First-principles data

formula  space group  system  functional  result
KSnAs  R3m  -  DFT-PBEsol  compression modulus 29 GPa
In2AlN3  P3m1  -  SevenNet-0+D3(BJ) (machine-learned potential)  average volume per atom 13.9 Å³ per atom
InAlPSb  R3m  on the lattice of InAlAsSb  DFT-HSE06  computed lowest direct bandgap 0.198 eV
Ga2AlP2As  P-3m1  at 3 GPa  optPBE-vdW  computed band gap 0.00 eV